| Compound | System | Method | Remark | ¹⁷O Fermi contact term [MHz] | Axial component of the ¹⁷O hyperfine tensor, (A∥ − A_iso)/2 [MHz] | Electric quadrupole interaction constant eQV_zz/h of O-17 [MHz] | Asymmetry parameter η | Voronoi atomic spin population ρ [electrons] | PAW-sphere s spin population of the atom [electrons] |
|---|---|---|---|---|---|---|---|---|---|
| monoclinic HfO2 | V_O–In_Hf complex, charge 0, spin 1/2, on the O site with 3 Hf at a mean 2.08 Å, about C1 symmetry, nucleus: O with 3 Hf at 2.10 to 2.21 Å and 1 In at 2.29 Å, 2.29 Å from the atom with the most spin | HSE | this charge is never the stable one | -22.2 | -3.23 | -1.44 | 0.26 | 0.028 | 0.003 |